First-principles data

Task: estimate the PBE result for the (100) surface of C38-type manganese aluminum germanide (5.8 Å thick).
Answer: DOS within ~0.2 eV of E_F 0.798 states/eV per atom, degree of spin polarisation around E_F -22.49 % and largest atomic spin magnetic moment 2.789 μB

Experimentally, ZnS (phase not stated) has an ionisation energy of 7.5 eV.
Task: estimate the HSE06@PBE result for the (10-10) surface of hexagonal zinc sulphide (6.6 Å thick).
Answer: valence band maximum below the vacuum level 6.80 eV

Task: estimate the r2SCAN result for the neutral point defect Al_Ga (site 1 of 3) in Ru6Ga5Al (space group Pmmm, no. 47) (24-atom simulation cell, with respect to the elemental phases).
Answer: E_form -0.80 eV

Q: What does PET-MAD-S 1.6 (machine-learned potential) give for Ta3NbAs4P4 (space group Cm, no. 8)?
A: The E_f is -0.63 eV atom⁻¹.